Calculated properties

At the r²SCAN+rVV10 level, a free-standing (-111) film of 6 cation layers cut from monoclinic (P21/c) HfO2 (bare, doped with 2 Al for Hf and 1 O vacancy per 44 Å² cell, dopants in the second cation layer) (remark: not checked against measurements; includes a move of the O vacancy to the surface) shows a mean effective coordination number of Al of 4.9 and a shortest distance from Al to O vacancy of 4.64 Å.
At the r²SCAN+rVV10 level, a freestanding ZrO2 membrane with (001) faces and 6 cation layers, derived from the antipolar orthorhombic Pbca polymorph (indexed on a 10.1 × 5.3 × 5.1 Å cell, bare, doped with 1 Al for Zr and 1 interstitial H per 53 Å² cell, dopants in the middle layers) (remark: not checked against measurements; includes a lasting rearrangement of the host) shows a mean effective coordination number of Al of 4.9, a mean bond length of Al of 1.857 Å, a mean Bader charge of Al of 2.51 e, a shortest distance from Al to H of 2.37 Å and a mean change in the bond vectors far from the dopants of 0.05 Å.